Computed values

Task: estimate the DFT (r2SCAN) result for monoclinic Ba8In8O19 [Cm].
Answer: bulk modulus 96 GPa

Q: What does DFT (r2SCAN) give for Y2AsO [Pmmn]?
A: The contrast of the reflectance between polarisations at 555 nm is 11 points.

Q: What does r²SCAN+rVV10 give for Ruddlesden-Popper Ca3O7Ti2?
A: The formation energy is -3.5 eV/atom.
As measured, it has a formation enthalpy of -3950.5 kJ/mol (298 K).

Task: estimate the Boltzmann equation in r²SCAN, with Li's mass set to 39 result for β-AsLi3O4 (temperature: 300, mass of: Li, mass: 39.0).
Answer: mean lattice thermal conductivity at 300 K by the Boltzmann equation in r2SCAN, with one element's mass changed 10.44 W/(m K), lattice thermal conductivity in its best direction at 300 K by the Boltzmann equation in r2SCAN, with one element's mass changed 12.44 W/(m K), lattice thermal conductivity in its worst direction at 300 K by the Boltzmann equation in r2SCAN, with one element's mass changed 8.89 W/(m K), ratio of the best direction's lattice thermal conductivity to the worst's at 300 K by the Boltzmann equation in r2SCAN, with one element's mass changed 1.40, mean lattice thermal conductivity with one isotope of each element at 300 K by the Boltzmann equation in r2SCAN, with one element's mass changed 10.73 W/(m K) and mean width of the phonons, as a share of their frequency, at 300 K by the Boltzmann equation in r2SCAN, with one element's mass changed 1.99 %

Task: estimate the r²SCAN+U result for rhombohedral FeO6Y3 [R-3].
Answer: density 5.09 g/cm³

Task: estimate the an optimally tuned hybrid (PBE-based, with a spin-orbit correction) result for chalcopyrite CdGeP2.
Answer: computed excess of the least direct gap over the band gap, by the optimally tuned hybrid 0.00 eV

Task: estimate the hybrid DFT (HSE06) result for cubic O3Sc2.
Answer: computed band gap 5.7 eV
When it is measured, the band gap is 6.3 eV (bixbyite).

Q: What does PBEsol, with HSE06's band energies give for Al4C2SeS [I-4]?
A: The weighted electron mobility, the mobility times the density-of-states mass to the power 3/2 is 93 cm²/(V s), the weighted hole mobility, the mobility times the density-of-states mass to the power 3/2 is 85 cm²/(V s), the hole mobility in the basal plane, where the crystal is tetragonal, trigonal or hexagonal is 73 cm²/(V s), the electron mobility along c, where the crystal is tetragonal, trigonal or hexagonal is 360 cm²/(V s) and the ambipolar mobility is 120 cm²/(V s).